Calculated properties

| formula | theory | remark | EF − Ev at the interface [eV] |
|---|---|---|---|
| interface between crystalline Hf3ZrC4 and a-Al2O3, with 7 interfacial O atoms per nm² | r2SCAN with HSE06 band edges | a learned potential made the glass; doubtful | 4.284 |
| interface between largely disordered AlPd and a-ZrO2, with 7 interfacial O atoms per nm² | r2SCAN with HSE06 band edges | a learned potential made the glass; doubtful | 3.72 |